Relaxed structures from a DFT study of these cases:
- bis(N,N'-diisopropylacetamidinato)manganese adsorbed on amorphous Si3N4 with 4.3 NH2 and 4.3 NH per nm²
- the reaction N-H* + Mn(iPr-amd)2 → N-Mn(iPr-amd)* + HiPr-amd (Mn(iPr-amd)2 = bis(N,N'-diisopropylacetamidinato)manganese) on amorphous Si3N4 with 4.3 NH2 and 4.3 NH per nm²

They can include metastable forms and reference structures, such as a clean host or a free molecule. Learned potentials proposed many of the starting structures, and made any amorphous part.

A slab (C16H90MnN96Si62, net moment 5 μB), relaxed in r2SCAN+rVV10 with the first 78 atoms held:
265
Lattice="14.8504 0 0 -0.2059 15.6823 0 0 0 32.5" pbc="T T F"
H 13.02 4.703 6
H 5.492 12.544 6
H 11.577 2.737 6.169
H 2.224 5.796 6.18
H 4.048 10.578 6.169
H 9.546 13.637 6.18
H 4.895 0.087 6.398
H 6.408 2.757 6.418
H 12.217 7.928 6.398
H 13.73 10.598 6.418
H 0.223 4.558 6.589
H 7.545 12.399 6.589
H 4.157 3.87 6.727
H 11.479 11.711 6.727
H 0.017 7.137 6.786
H 7.34 14.978 6.786
Si 12.192 3.86 6.898
Si 4.664 11.701 6.898
H 9.923 7.277 7.009
H 2.395 15.118 7.009
H 13.265 0.943 7.178
H 5.736 8.784 7.178
N 12.342 7.451 7.282
N 4.814 15.292 7.282
H 1.965 1.413 7.474
N 8.97 2.868 7.483
N 0.587 4.529 7.536
Si 2.178 5.07 7.478
H 9.287 9.254 7.474
N 1.441 10.709 7.483
N 7.909 12.37 7.536
Si 9.501 12.911 7.478
N 3.631 4.099 7.553
H 8.647 6.42 7.608
H 5.314 6.986 7.606
N 10.953 11.94 7.553
H 1.118 14.262 7.608
H 12.636 14.827 7.606
Si 7.124 2.7 7.714
N 10.98 4.927 7.706
Si 14.446 10.541 7.714
N 3.452 12.768 7.706
N 5.484 6.014 7.828
N 12.807 13.855 7.828
Si 10.975 6.671 7.867
Si 13.918 7.426 7.882
Si 3.447 14.512 7.867
Si 6.389 15.267 7.882
N 8.33 5.551 8.019
N 0.802 13.392 8.019
N 13.073 3.293 8.276
N 5.545 11.134 8.276
N 2.119 1.667 8.433
Si 9.514 4.366 8.401
N 9.441 9.508 8.433
Si 1.986 12.207 8.401
N 6.909 1.189 8.522
Si 13.011 1.568 8.501
N 14.232 9.03 8.522
Si 5.483 9.41 8.501
Si 4.238 5.205 8.708
Si 11.56 13.046 8.708
Si 14.318 4.451 8.774
Si 6.811 5.541 8.783
N 2.79 6.118 8.84
Si 6.79 12.292 8.774
Si 14.133 13.382 8.783
N 10.112 13.959 8.84
Si 9.845 1.893 8.914
N 6.641 3.792 8.904
Si 2.317 9.734 8.914
N 13.964 11.633 8.904
N 11.346 1.037 8.985
N 3.818 8.878 8.985
N 14.023 6.166 9.137
N 6.495 14.007 9.137
N 10.729 7.092 9.543
N 3.201 14.934 9.543
Si 3.137 1.026 9.628
N 14.387 1.163 9.562
Si 0.96 2.191 9.616
Si 10.46 8.866 9.633
N 6.86 9.006 9.555
Si 8.279 10.033 9.609
N 9.861 3.391 9.788
Si 2.902 7.545 9.836
N 2.335 11.232 9.788
Si 10.226 15.388 9.836
N 9.028 0.708 9.891
N 1.499 8.547 9.884
N 4.622 1.682 10.002
Si 5.544 3.093 10.041
N 0.45 3.79 9.994
N 11.93 9.547 10.039
Si 12.877 10.942 10.043
N 7.768 11.63 9.995
Si 7.381 1.083 10.217
Si 14.708 8.93 10.22
N 4.679 4.533 10.344
N 6.422 6.384 10.316
N 13.742 14.219 10.323
N 11.999 12.373 10.35
N 2.145 1.861 10.809
Si 13.804 6.345 10.823
N 9.458 9.701 10.804
Si 6.256 14.185 10.819
Si 14.515 0.025 10.901
Si 6.989 7.871 10.892
N 6.797 2.485 11.091
Si 11.03 6.259 11.103
N 14.117 10.329 11.093
Si 3.477 14.093 11.105
N 13.68 7.954 11.249
N 6.354 0.112 11.256
N 12.513 5.325 11.268
N 4.969 13.162 11.262
Si 10.188 3.415 11.45
Si 5.721 5.368 11.511
N 3.523 7.367 11.454
Si 2.645 11.246 11.453
Si 13.041 13.204 11.524
N 10.846 15.21 11.452
Si 4.917 1.004 11.618
Si 0.708 4.344 11.615
N 0.4 5.978 11.589
N 8.43 7.306 11.612
Si 12.263 8.862 11.634
Si 8.023 12.182 11.615
N 7.705 13.815 11.585
N 0.895 15.136 11.626
N 11.713 2.658 11.826
N 9.959 5.095 11.761
N 4.18 10.505 11.842
N 2.414 12.924 11.774
N 11.083 7.673 12.147
N 3.54 15.505 12.146
N 2.311 4.327 12.239
Si 10.013 10.506 12.239
N 9.63 12.17 12.226
N 13.693 0.746 12.269
Si 11.942 0.944 12.273
Si 2.689 2.658 12.263
N 6.169 8.59 12.258
Si 4.414 8.787 12.269
Si 12.741 3.978 12.392
N 7.165 4.752 12.377
Si 8.521 5.78 12.424
Si 5.207 11.828 12.397
N 14.469 12.575 12.396
Si 0.975 13.609 12.446
H 7.841 14.322 12.45
N 9.088 2.654 12.519
Si 7.449 3.067 12.54
Si 3.104 5.923 12.539
H 0.541 6.461 12.472
N 1.55 10.442 12.488
Si 10.426 13.767 12.533
N 4.339 2.331 12.585
N 14.403 3.468 12.572
N 11.669 10.18 12.642
Si -0.085 10.886 12.569
N 6.873 11.307 12.58
Si 9.468 7.955 12.831
Si 2.136 0.107 12.852
N 4.756 5.662 12.9
N 12.069 13.511 12.911
Si 14.695 1.889 13.222
H 9.504 2.069 13.235
Si 7.167 9.723 13.217
N 1.619 1.698 13.317
N 8.95 9.544 13.308
H 1.986 9.958 13.266
H 4.795 2.591 13.453
H 11.778 10.064 13.647
H 5.084 5.166 13.717
H 12.378 12.999 13.728
N 2.131 6.489 13.827
N 9.461 14.319 13.835
N 11.332 0.914 13.904
N 8.998 6.643 13.878
N 3.834 8.742 13.906
N 1.453 14.478 13.891
N 6.747 2.5 14.028
N 12.301 4.56 13.952
N 4.809 12.439 13.955
H 11.372 4.941 14.056
N 14.28 10.266 14.095
H 3.887 12.829 14.09
H 9.439 15.284 14.125
H 6.822 1.508 14.22
H 2.226 7.422 14.196
H 14.533 9.31 14.308
H 8.77 13.724 14.261
H 11.579 0.068 14.409
H 11.751 1.683 14.421
H 1.671 5.835 14.44
H 4.11 7.902 14.403
H 4.227 9.525 14.42
H 13.401 10.48 14.544
H 9.573 6.266 14.617
H 12.553 3.979 14.74
H 12.382 7.848 14.657
H 5.081 11.87 14.745
H 1.978 14.1 14.667
N 14.044 1.859 14.825
H 7.064 3.006 14.845
N 6.537 9.656 14.831
H 13.948 0.921 15.194
H 6.408 8.71 15.171
H 9.508 10.78 15.257
H 14.622 2.382 15.474
H 7.125 10.143 15.498
H 1.789 11.043 15.488
H 13.486 14.389 15.465
H 10.336 8.866 15.603
C 12.132 7.697 15.709
H 11.666 6.713 15.791
H 11.085 13.891 15.795
H 9.617 12.447 15.868
H 3.481 10.865 15.99
H 1.389 8.583 16.132
C 9.871 11.41 16.072
N 11.956 10.046 16.248
H 13.062 7.672 16.286
C 11.222 8.791 16.252
C 2.477 11.112 16.336
C 11.352 11.239 16.255
N 12.201 12.243 16.464
C 13.028 14.503 16.452
H 3.077 8.421 16.642
C 11.79 13.629 16.597
H 12.768 15.551 16.618
H 2.477 12.144 16.695
C 2.077 8.709 16.973
H 9.352 11.102 16.985
Mn 13.649 10.924 17.198
H 13.774 14.22 17.201
C 2.04 10.164 17.445
H 10.184 7.496 17.659
C 10.756 8.427 17.662
H 1.762 8.033 17.77
N 0.707 10.519 17.879
C 11.115 13.897 17.943
H 10.805 14.941 18.024
H 10.131 9.211 18.094
H 10.235 13.268 18.083
H 11.627 8.298 18.311
H 2.751 10.27 18.275
H 11.815 13.683 18.754
C 0.327 10.498 19.156
N 13.883 10.75 19.323
H 11.384 11.491 19.755
H 1.813 9.267 20.094
H 11.521 9.78 20.171
C 1.288 10.206 20.277
H 2.045 10.991 20.343
C 11.772 10.789 20.498
H 13.263 13.11 20.519
C 13.281 10.953 20.625
H 0.784 10.139 21.236
C 13.628 12.331 21.192
H 13.634 10.191 21.337
H -0.143 12.457 21.293
H 11.275 10.982 21.45
H 13.171 12.482 22.174

A slab (C16H90MnN96Si62, net moment 5 μB), relaxed in r2SCAN+rVV10 with the first 78 atoms held:
265
Lattice="14.8504 0 0 -0.2059 15.6823 0 0 0 32.5" pbc="T T F"
H 13.02 4.703 6
H 5.492 12.544 6
H 11.577 2.737 6.169
H 2.224 5.796 6.18
H 4.048 10.578 6.169
H 9.546 13.637 6.18
H 4.895 0.087 6.398
H 6.408 2.757 6.418
H 12.217 7.928 6.398
H 13.73 10.598 6.418
H 0.223 4.558 6.589
H 7.545 12.399 6.589
H 4.157 3.87 6.727
H 11.479 11.711 6.727
H 0.017 7.137 6.786
H 7.34 14.978 6.786
Si 12.192 3.86 6.898
Si 4.664 11.701 6.898
H 9.923 7.277 7.009
H 2.395 15.118 7.009
H 13.265 0.943 7.178
H 5.736 8.784 7.178
N 12.342 7.451 7.282
N 4.814 15.292 7.282
H 1.965 1.413 7.474
N 8.97 2.868 7.483
N 0.587 4.529 7.536
Si 2.178 5.07 7.478
H 9.287 9.254 7.474
N 1.441 10.709 7.483
N 7.909 12.37 7.536
Si 9.501 12.911 7.478
N 3.631 4.099 7.553
H 8.647 6.42 7.608
H 5.314 6.986 7.606
N 10.953 11.94 7.553
H 1.118 14.262 7.608
H 12.636 14.827 7.606
Si 7.124 2.7 7.714
N 10.98 4.927 7.706
Si 14.446 10.541 7.714
N 3.452 12.768 7.706
N 5.484 6.014 7.828
N 12.807 13.855 7.828
Si 10.975 6.671 7.867
Si 13.918 7.426 7.882
Si 3.447 14.512 7.867
Si 6.389 15.267 7.882
N 8.33 5.551 8.019
N 0.802 13.392 8.019
N 13.073 3.293 8.276
N 5.545 11.134 8.276
N 2.119 1.667 8.433
Si 9.514 4.366 8.401
N 9.441 9.508 8.433
Si 1.986 12.207 8.401
N 6.909 1.189 8.522
Si 13.011 1.568 8.501
N 14.232 9.03 8.522
Si 5.483 9.41 8.501
Si 4.238 5.205 8.708
Si 11.56 13.046 8.708
Si 14.318 4.451 8.774
Si 6.811 5.541 8.783
N 2.79 6.118 8.84
Si 6.79 12.292 8.774
Si 14.133 13.382 8.783
N 10.112 13.959 8.84
Si 9.845 1.893 8.914
N 6.641 3.792 8.904
Si 2.317 9.734 8.914
N 13.964 11.633 8.904
N 11.346 1.037 8.985
N 3.818 8.878 8.985
N 14.023 6.166 9.137
N 6.495 14.007 9.137
N 10.729 7.092 9.543
N 3.201 14.934 9.543
Si 3.137 1.026 9.628
N 14.387 1.165 9.561
Si 0.961 2.192 9.616
Si 10.46 8.866 9.632
N 6.86 9.006 9.555
Si 8.28 10.033 9.61
N 9.861 3.391 9.788
Si 2.902 7.545 9.837
N 2.335 11.232 9.787
Si 10.226 15.387 9.836
N 9.028 0.708 9.891
N 1.499 8.547 9.884
N 4.623 1.682 10.001
Si 5.544 3.093 10.041
N 0.451 3.791 9.994
N 11.932 9.544 10.034
Si 12.876 10.942 10.044
N 7.768 11.63 9.995
Si 7.382 1.084 10.216
Si 14.708 8.931 10.22
N 4.679 4.533 10.344
N 6.421 6.384 10.316
N 11.999 12.374 10.349
N 13.74 14.223 10.32
N 2.147 1.864 10.808
Si 13.803 6.345 10.824
N 9.459 9.701 10.805
Si 6.258 14.185 10.819
Si 14.516 0.027 10.899
Si 6.988 7.871 10.892
N 6.797 2.484 11.091
Si 11.029 6.258 11.103
N 14.118 10.329 11.094
Si 3.48 14.093 11.104
N 6.355 0.112 11.256
N 12.512 5.324 11.268
N 13.68 7.954 11.251
N 4.971 13.163 11.263
Si 10.188 3.414 11.45
Si 5.721 5.368 11.511
N 3.522 7.368 11.454
Si 2.645 11.245 11.453
Si 13.04 13.208 11.521
N 10.844 15.209 11.452
Si 4.919 1.006 11.617
Si 0.708 4.343 11.616
N 0.398 5.978 11.59
N 8.429 7.305 11.612
Si 12.259 8.86 11.63
Si 8.023 12.182 11.616
N 7.707 13.815 11.586
N 0.898 15.14 11.62
N 11.713 2.658 11.827
N 9.958 5.094 11.761
N 4.179 10.505 11.841
N 2.416 12.924 11.773
N 11.082 7.671 12.147
N 3.542 15.506 12.145
N 2.311 4.328 12.239
Si 10.012 10.504 12.242
N 9.629 12.169 12.229
N 13.693 0.746 12.267
Si 11.942 0.944 12.274
Si 2.69 2.66 12.262
N 6.167 8.59 12.258
Si 4.412 8.787 12.27
Si 12.74 3.978 12.393
N 7.165 4.751 12.376
Si 8.52 5.78 12.424
Si 5.206 11.828 12.398
N 14.472 12.584 12.388
Si 0.978 13.615 12.44
N 9.088 2.653 12.518
Si 7.449 3.067 12.54
Si 3.104 5.924 12.54
H 0.539 6.461 12.473
N 1.547 10.441 12.487
Si 10.424 13.766 12.534
H 7.839 14.323 12.451
N 4.34 2.333 12.583
N 14.403 3.467 12.573
N 11.667 10.18 12.63
Si -0.083 10.897 12.566
N 6.873 11.307 12.581
Si 2.137 0.11 12.848
Si 9.467 7.954 12.832
N 4.756 5.662 12.899
N 12.069 13.51 12.908
Si 14.696 1.887 13.222
H 9.504 2.071 13.236
Si 7.165 9.722 13.217
N 1.62 1.7 13.316
N 8.947 9.542 13.309
H 1.979 9.97 13.275
H 4.795 2.59 13.453
H 11.839 10.12 13.629
H 5.085 5.169 13.717
H 12.38 13.005 13.728
N 2.134 6.485 13.83
N 9.466 14.314 13.843
N 11.333 0.913 13.905
N 8.996 6.642 13.878
N 3.83 8.744 13.905
N 1.454 14.48 13.887
N 6.748 2.499 14.028
N 12.304 4.56 13.952
N 4.807 12.435 13.957
H 11.383 4.959 14.062
N 14.239 10.343 14.101
H 3.883 12.822 14.094
H 9.441 15.28 14.132
H 6.828 1.508 14.223
H 2.209 7.423 14.192
H 14.263 9.362 14.339
H 8.768 13.722 14.261
H 11.58 0.067 14.411
H 11.748 1.683 14.423
H 1.661 5.832 14.433
H 4.097 7.902 14.404
H 4.223 9.525 14.421
H 9.57 6.264 14.618
H 13.477 10.8 14.581
H 12.56 3.987 14.743
H 12.296 7.759 14.731
H 5.083 11.867 14.745
H 1.98 14.102 14.661
N 14.046 1.846 14.826
H 7.059 3.009 14.845
N 6.533 9.657 14.831
H 13.939 0.903 15.18
H 6.399 8.711 15.17
H 9.54 10.73 15.256
H 13.582 14.286 15.419
H 14.633 2.35 15.481
H 7.121 10.142 15.499
H 1.76 11.027 15.53
H 10.291 8.827 15.678
C 12.05 7.605 15.784
H 9.696 12.411 15.811
H 11.177 13.823 15.775
H 11.565 6.631 15.867
H 3.461 10.864 16.008
H 1.389 8.562 16.137
C 9.91 11.373 16.057
C 11.166 8.716 16.336
C 11.379 11.158 16.274
H 12.983 7.558 16.355
N 11.935 9.949 16.36
C 2.457 11.093 16.37
N 12.267 12.146 16.428
C 13.14 14.39 16.414
H 3.084 8.402 16.624
C 11.886 13.541 16.568
H 12.904 15.441 16.602
H 2.448 12.119 16.745
C 2.086 8.677 16.972
H 9.364 11.113 16.968
H 13.89 14.08 17.148
Mn 13.628 10.799 17.296
C 2.046 10.122 17.471
H 10.073 7.438 17.715
C 10.673 8.351 17.736
H 1.787 7.985 17.762
N 0.716 10.454 17.931
C 11.231 13.817 17.922
H 10.947 14.868 18.015
H 10.337 13.209 18.069
H 10.068 9.151 18.168
H 2.767 10.22 18.293
H 11.53 8.186 18.396
H 11.936 13.58 18.724
C 0.365 10.469 19.216
N 13.922 10.715 19.403
H 11.42 11.447 19.862
H 1.893 9.289 20.153
H 11.58 9.737 20.275
C 1.351 10.22 20.325
H 2.092 11.022 20.363
C 11.825 10.748 20.599
H 13.304 13.083 20.573
C 13.333 10.928 20.71
H 0.862 10.162 21.293
C 13.675 12.316 21.256
H 13.702 10.177 21.426
H -0.097 12.448 21.35
H 11.337 10.936 21.557
H 13.222 12.478 22.237

A slab (C16H90MnN96Si62, net moment 5 μB), relaxed in r2SCAN+rVV10 with the first 78 atoms held:
265
Lattice="14.8504 0 0 -0.2059 15.6823 0 0 0 32.5" pbc="T T F"
H 13.02 4.703 6
H 5.492 12.544 6
H 11.577 2.737 6.169
H 2.224 5.796 6.18
H 4.048 10.578 6.169
H 9.546 13.637 6.18
H 4.895 0.087 6.398
H 6.408 2.757 6.418
H 12.217 7.928 6.398
H 13.73 10.598 6.418
H 0.223 4.558 6.589
H 7.545 12.399 6.589
H 4.157 3.87 6.727
H 11.479 11.711 6.727
H 0.017 7.137 6.786
H 7.34 14.978 6.786
Si 12.192 3.86 6.898
Si 4.664 11.701 6.898
H 9.923 7.277 7.009
H 2.395 15.118 7.009
H 13.265 0.943 7.178
H 5.736 8.784 7.178
N 12.342 7.451 7.282
N 4.814 15.292 7.282
H 1.965 1.413 7.474
N 8.97 2.868 7.483
N 0.587 4.529 7.536
Si 2.178 5.07 7.478
H 9.287 9.254 7.474
N 1.441 10.709 7.483
N 7.909 12.37 7.536
Si 9.501 12.911 7.478
N 3.631 4.099 7.553
H 8.647 6.42 7.608
H 5.314 6.986 7.606
N 10.953 11.94 7.553
H 1.118 14.262 7.608
H 12.636 14.827 7.606
Si 7.124 2.7 7.714
N 10.98 4.927 7.706
Si 14.446 10.541 7.714
N 3.452 12.768 7.706
N 5.484 6.014 7.828
N 12.807 13.855 7.828
Si 10.975 6.671 7.867
Si 13.918 7.426 7.882
Si 3.447 14.512 7.867
Si 6.389 15.267 7.882
N 8.33 5.551 8.019
N 0.802 13.392 8.019
N 13.073 3.293 8.276
N 5.545 11.134 8.276
N 2.119 1.667 8.433
Si 9.514 4.366 8.401
N 9.441 9.508 8.433
Si 1.986 12.207 8.401
N 6.909 1.189 8.522
Si 13.011 1.568 8.501
N 14.232 9.03 8.522
Si 5.483 9.41 8.501
Si 4.238 5.205 8.708
Si 11.56 13.046 8.708
Si 14.318 4.451 8.774
Si 6.811 5.541 8.783
N 2.79 6.118 8.84
Si 6.79 12.292 8.774
Si 14.133 13.382 8.783
N 10.112 13.959 8.84
Si 9.845 1.893 8.914
N 6.641 3.792 8.904
Si 2.317 9.734 8.914
N 13.964 11.633 8.904
N 11.346 1.037 8.985
N 3.818 8.878 8.985
N 14.023 6.166 9.137
N 6.495 14.007 9.137
N 10.729 7.092 9.543
N 3.201 14.934 9.543
Si 3.142 1.028 9.628
N 14.388 1.169 9.559
Si 0.962 2.194 9.614
Si 10.46 8.866 9.628
N 6.858 9.005 9.56
Si 8.282 10.032 9.617
N 9.862 3.391 9.787
Si 2.9 7.546 9.836
N 2.332 11.233 9.788
Si 10.225 15.386 9.837
N 9.029 0.707 9.886
N 1.498 8.551 9.89
N 4.624 1.687 10.005
Si 5.549 3.097 10.042
N 0.448 3.792 9.997
N 11.944 9.524 10
Si 12.865 10.936 10.04
N 7.766 11.629 10
Si 7.386 1.089 10.217
Si 14.703 8.926 10.217
N 4.676 4.532 10.344
N 6.421 6.378 10.32
N 12.002 12.376 10.343
N 13.745 14.228 10.315
N 2.149 1.867 10.805
Si 13.789 6.345 10.821
N 9.468 9.703 10.808
Si 6.274 14.187 10.823
Si 14.513 0.034 10.895
Si 6.983 7.868 10.899
N 6.797 2.488 11.093
Si 11.01 6.255 11.104
N 14.115 10.326 11.094
Si 3.5 14.105 11.103
N 6.363 0.113 11.252
N 12.5 5.325 11.269
N 13.676 7.954 11.255
N 4.984 13.169 11.274
Si 2.657 11.26 11.449
Si 10.178 3.408 11.45
Si 5.721 5.36 11.515
N 3.509 7.374 11.457
Si 13.047 13.21 11.509
N 10.845 15.208 11.454
Si 4.939 1.021 11.618
Si 0.7 4.344 11.618
N 0.386 5.979 11.592
N 8.421 7.301 11.621
Si 12.241 8.85 11.616
Si 8.026 12.182 11.622
N 7.719 13.817 11.592
N 0.9 15.154 11.613
N 11.709 2.662 11.834
N 9.944 5.087 11.769
N 4.183 10.505 11.829
N 2.43 12.939 11.761
N 11.068 7.669 12.143
N 3.554 15.519 12.144
N 2.305 4.336 12.233
N 9.632 12.168 12.237
N 13.692 0.749 12.264
Si 11.938 0.946 12.273
Si 2.692 2.672 12.251
N 6.158 8.59 12.264
Si 4.407 8.789 12.272
Si 10.011 10.501 12.262
Si 12.733 3.984 12.397
N 7.151 4.741 12.399
Si 8.508 5.776 12.44
Si 5.207 11.824 12.4
N 14.492 12.597 12.374
Si 0.994 13.628 12.424
N 9.082 2.615 12.498
Si 3.1 5.928 12.54
H 0.504 6.47 12.47
N 1.559 10.498 12.519
Si -0.08 10.912 12.54
Si 10.431 13.761 12.537
H 7.856 14.31 12.468
N 4.345 2.353 12.577
Si 7.448 3.053 12.561
N 14.398 3.47 12.581
N 11.659 10.173 12.586
N 6.87 11.312 12.591
Si 2.145 0.124 12.832
Si 9.458 7.955 12.844
N 4.749 5.671 12.892
N 12.082 13.499 12.895
Si 14.693 1.886 13.222
Si 7.163 9.723 13.226
H 1.974 9.904 13.229
N 1.622 1.711 13.311
H 9.515 2.1 13.257
N 8.937 9.544 13.316
H 12.122 10.446 13.446
H 4.753 2.514 13.488
H 5.082 5.229 13.735
H 12.412 13.024 13.722
N 9.483 14.309 13.844
N 11.332 0.921 13.902
N 2.163 6.452 13.873
N 8.988 6.644 13.885
N 3.794 8.763 13.902
N 1.474 14.489 13.877
N 6.811 2.429 14.033
N 12.312 4.574 13.96
N 14.066 10.349 14.028
N 4.758 12.402 13.964
H 11.383 4.953 14.079
H 3.81 12.734 14.07
H 2.115 7.411 14.176
H 14.138 9.357 14.223
H 9.472 15.265 14.161
H 1.52 5.824 14.325
H 11.56 0.081 14.423
H 7.138 1.542 14.388
H 11.721 1.702 14.42
H 4.02 7.913 14.409
H 4.21 9.529 14.425
H 8.906 13.676 14.371
H 9.533 6.273 14.648
H 2.052 14.109 14.611
H 12.569 3.985 14.742
H 5.024 11.812 14.742
N 14.055 1.823 14.833
H 6.538 3.021 14.806
N 6.518 9.649 14.834
H 14.381 10.857 14.845
H 6.417 14.999 14.872
H 4.332 0.106 14.968
H 13.893 0.88 15.167
H 3.868 3.514 15.218
H 6.369 8.699 15.156
H 3.246 1.475 15.255
H 14.659 2.287 15.503
H 7.125 10.104 15.506
C 3.902 0.753 15.737
H 6.994 13.574 15.718
H 5.733 5.109 15.789
C 6.832 14.65 15.821
H 9.041 4.548 15.994
H 4.125 5.847 15.964
H 7.794 15.142 15.996
H 9.748 2.142 16.161
C 4.144 3.701 16.271
H 10.698 5.095 16.347
H 3.286 0.123 16.386
C 4.795 5.077 16.352
C 4.988 1.405 16.539
H 11.412 2.636 16.512
N 5.11 2.723 16.728
H 2.153 4.435 16.738
C 9.741 4.812 16.794
H 4.926 14.484 16.786
C 10.442 2.413 16.964
H 2.368 2.702 17.04
C 5.896 14.959 16.989
N 5.944 0.708 17.146
C 2.856 3.677 17.095
H 9.334 5.677 17.321
H 5.036 5.309 17.394
H 10.556 1.55 17.622
C 9.905 3.615 17.731
Mn 6.767 2.423 17.986
H 3.085 3.884 18.144
H 6.59 13.303 18.209
N 8.636 3.272 18.333
C 6.447 14.382 18.287
H 10.637 3.879 18.506
H 7.414 14.841 18.514
H 5.772 14.588 19.119
C 8.273 3.654 19.556
N 7.053 3.24 19.889
H 9.505 5.365 19.954
H 5.021 4.994 20.208
C 9.172 4.456 20.457
H 4.601 2.501 20.565
H 10.067 3.881 20.706
H 6.496 5.741 20.828
C 5.743 4.976 21.029
C 6.376 3.587 21.12
C 5.314 2.53 21.394
H 8.676 4.734 21.382
H 5.767 1.542 21.484
H 7.081 3.579 21.964
H 5.222 5.238 21.953
H 4.766 2.751 22.312
